r2SCAN ΔSCF run on amorphous indium gallium zinc oxide with an atomic ratio of In:Ga:Zn = 3:1:2, In atom (neighbours O at 2.12, 2.12, 2.20 and 2.20 Å; H at 1.84 Å; nearest metal Ga at 3.19 Å; 1.84 Å from the defect) at an O vacancy holding two H (charge +2; as one H on metal and a hydroxyl; the missing O was bonded to 2 In, 1 Ga and 1 Zn; nearest metals In at 2.0 Å, In at 2.2 Å, Ga at 2.2 Å, Zn at 2.9 Å and Ga at 3.4 Å) (remark: not checked against measurements; a learned potential made the glass; without the cell's charged background, about 0.2 eV higher per unit of positive charge) finished: XPS chemical shift ΔEb of the In 3d level relative to its mean in the defect-free film = 0.50 eV
r2SCAN ΔSCF run on bixbyite In2O3 (space group Ia-3), Li on In's site, charge -2, on the In site with 6 O at 2.13 to 2.23 Å, atom: In with 6 O at 2.12 to 2.23 Å, 3.4 Å from the defect (remark: such values missed their lab check, which had only other elements) finished: In 3d binding energy shift with respect to the corresponding site in the pristine bulk = -0.87 eV, In 3d core-level binding energy shift relative to the average over In sites in the perfect crystal = -0.91 eV, initial-state contribution to the In 3d core-level shift relative to the same site in the perfect crystal = -0.87 eV, final-state contribution to the In 3d core-level shift relative to the same site in the perfect crystal = 0.00 eV
LAK ΔSCF on r2SCAN geometries run on InGaZnO4 in a low-density amorphous state at 5.53 g/cm³, In atom (with a share of the trapped electrons; neighbours O at 2.17, 2.18, 2.18 and 2.24 Å; nearest metal Ga at 2.62 Å; 3.84 Å from the defect) at interstitial H (charge -1; as a hydroxyl; nearest metals Ga at 2.6 Å, Ga at 2.7 Å, Zn at 2.8 Å, In at 2.9 Å and In at 3.0 Å) (remark: not checked against measurements; a learned potential made the glass; metals trap two of the electrons, and in HSE06 such forms are almost never as stable as charge +1; includes a lasting rearrangement of the glass; without the cell's charged background, about 0.2 eV higher per unit of positive charge) finished: XPS chemical shift ΔEb of the In 3d level relative to its mean in the defect-free film = -0.39 eV
LAK ΔSCF on r2SCAN geometries run on amorphous indium gallium zinc oxide with an atomic ratio of In:Ga:Zn = 5:1:3, In atom (neighbours O at 2.10, 2.10, 2.13, 2.22 and 2.23 Å; H at 2.02 Å; nearest metal Zn at 3.26 Å; 2.02 Å from the defect) at interstitial H (charge -1; as H on metal; nearest metals In at 2.0 Å, In at 2.0 Å, Zn at 2.4 Å, Zn at 2.8 Å and In at 3.6 Å) (remark: not checked against measurements; a learned potential made the glass; usually not the lowest form at this charge; without the cell's charged background, about 0.2 eV higher per unit of positive charge) finished: XPS chemical shift ΔEb of the In 3d level relative to its mean in the defect-free film = -0.40 eV
r2SCAN ΔSCF run on amorphous indium gallium zinc oxide with an atomic ratio of In:Ga:Zn = 3:1:1, In atom (neighbours O at 2.06, 2.08, 2.14, 2.18 and 2.28 Å; nearest metal In at 3.22 Å; 2.65 Å from the defect) at interstitial H (charge +1; as a hydroxyl; nearest metals Ga at 2.5 Å, Zn at 2.6 Å, In at 2.7 Å, In at 2.9 Å and In at 3.1 Å) (remark: not checked against measurements; a learned potential made the glass; without the cell's charged background, about 0.2 eV higher per unit of positive charge) finished: XPS chemical shift ΔEb of the In 3d level relative to its mean in the defect-free film = 0.44 eV
r2SCAN ΔSCF run on amorphous indium gallium zinc oxide with an atomic ratio of In:Ga:Zn = 2:1:1, In atom (neighbours O at 2.10, 2.11, 2.16, 2.24, 2.24 and 2.42 Å; nearest metal Zn at 3.26 Å), quenched, defect-free, sample ID 6 (remark: not checked against measurements; a learned potential made the glass) finished: XPS chemical shift ΔEb of the In 3d level relative to its mean in the defect-free film = -0.36 eV
LAK ΔSCF on r2SCAN geometries run on amorphous In-Ga-O with In:Ga = 1:2, In atom (with a share of the trapped electrons; neighbours O at 2.13, 2.24 and 2.28 Å; nearest metal In at 2.94 Å; 1.91 Å from the defect) at an O vacancy (charge 0; the missing O was bonded to 4 In; nearest metals In at 1.9 Å, In at 2.1 Å, In at 2.2 Å, Ga at 3.3 Å and In at 3.6 Å) (remark: not checked against measurements; a learned potential made the glass) finished: XPS chemical shift ΔEb of the In 3d level relative to its mean in the defect-free film = 0.03 eV
LAK ΔSCF on r2SCAN geometries run on amorphous In-Ga oxide (In:Ga = 2:1), In atom (with a share of the trapped electrons; neighbours O at 2.17, 2.18 and 2.19 Å; nearest metal In at 2.90 Å; 3.46 Å from the defect) at interstitial H (charge -1; as a hydroxyl; nearest metals Ga at 2.4 Å, In at 2.6 Å, In at 2.6 Å, Ga at 2.8 Å and In at 2.9 Å) (remark: not checked against measurements; a learned potential made the glass; metals trap two of the electrons, and in HSE06 such forms are almost never as stable as charge +1; without the cell's charged background, about 0.2 eV higher per unit of positive charge) finished: XPS chemical shift ΔEb of the In 3d level relative to its mean in the defect-free film = -0.17 eV
LAK ΔSCF on r2SCAN geometries run on amorphous indium gallium zinc oxide with an atomic ratio of In:Ga:Zn = 4:2:3, nearest metal to an H on metal at interstitial H (charge -1) (remark: not checked against measurements; a learned potential made the glass; without the cell's charged background, about 0.2 eV higher per unit of positive charge; some sites include a lasting rearrangement of the glass; most sites probably have a lower form) finished: ΔEB(In 3d) relative to the In average in the defect-free film (mean of 14 sites where the atom is In) = -0.08 eV, ΔEB(In 3d) relative to the In average in the defect-free film (minimum of 14 In sites) = -0.44 eV, In 3d core-level binding energy shift relative to the In average in the defect-free film (maximum over 14 sites where the atom is In) = 0.24 eV, In 3d XPS binding energy shift from the indium average of the defect-free film, mean of the 6 sites coordinated to 4 O and 1 H = -0.09 eV, In 3d XPS binding energy shift from the indium average of the defect-free film, mean of the 8 sites coordinated to 5 O and 1 H = -0.08 eV, ΔEB(Zn 2p) relative to the Zn average in the defect-free film (mean of 7 sites where the atom is Zn) = -0.04 eV
LAK ΔSCF on r2SCAN geometries run on amorphous indium gallium zinc oxide with an atomic ratio of In:Ga:Zn = 10:1:1, metal atom (of those within 4 Å) whose 1s level changes most at interstitial H (charge +1) (remark: not checked against measurements; a learned potential made the glass; without the cell's charged background, about 0.2 eV higher per unit of positive charge; some sites aren't minima in HSE06; some sites include a lasting rearrangement of the glass) finished: ΔEB(In 3d) relative to the In average in the defect-free film (mean of 10 sites where the atom is In) = 0.19 eV, ΔEB(In 3d) relative to the In average in the defect-free film (minimum of 10 In sites) = -0.31 eV, In 3d core-level binding energy shift relative to the In average in the defect-free film (maximum over 10 sites where the atom is In) = 0.59 eV, In 3d ⟨ΔEb⟩ over the 3 sites with bonds to 5 O (zero at the mean In binding energy of the film without defects) = 0.33 eV, In 3d ⟨ΔEb⟩ over the 6 sites with bonds to 6 O (zero at the mean In binding energy of the film without defects) = 0.11 eV
LAK ΔSCF on r2SCAN geometries run on amorphous In-Ga-Zn oxide (In:Ga:Zn = 4:1:1), metal with a share of the trapped electrons at an O vacancy holding one H (charge -1; with two electrons trapped on metals) (remark: not checked against measurements; a learned potential made the glass; without the cell's charged background, about 0.2 eV higher per unit of positive charge; most sites may ionize in a larger cell; some sites aren't minima in HSE06; some sites include a lasting rearrangement of the glass; most sites are probably less stable than at charge +1) finished: ΔEB(In 3d) relative to the In average in the defect-free film (mean of 13 sites where the atom is In) = -0.33 eV, ΔEB(In 3d) relative to the In average in the defect-free film (minimum of 13 In sites) = -0.82 eV, In 3d core-level binding energy shift relative to the In average in the defect-free film (maximum over 13 sites where the atom is In) = 0.08 eV, In 3d ⟨ΔEb⟩ over the 3 sites with bonds to 3 O (zero at the mean In binding energy of the film without defects) = -0.23 eV, In 3d ⟨ΔEb⟩ over the 6 sites with bonds to 4 O (zero at the mean In binding energy of the film without defects) = -0.43 eV, In 3d ⟨ΔEb⟩ over the 3 sites with bonds to 5 O (zero at the mean In binding energy of the film without defects) = -0.20 eV
r2SCAN ΔSCF run on amorphous In-Ga oxide (In:Ga = 3:1), metal with a share of the trapped electrons at an O vacancy holding one H (charge -1; with two electrons trapped on metals) (remark: not checked against measurements; a learned potential made the glass; without the cell's charged background, about 0.2 eV higher per unit of positive charge; most sites may ionize in a larger cell; some sites include a lasting rearrangement of the glass; most sites are probably less stable than at charge +1) finished: ΔEB(In 3d) relative to the In average in the defect-free film (mean of 11 sites where the atom is In) = -0.44 eV, ΔEB(In 3d) relative to the In average in the defect-free film (minimum of 11 In sites) = -0.79 eV, In 3d core-level binding energy shift relative to the In average in the defect-free film (maximum over 11 sites where the atom is In) = 0.25 eV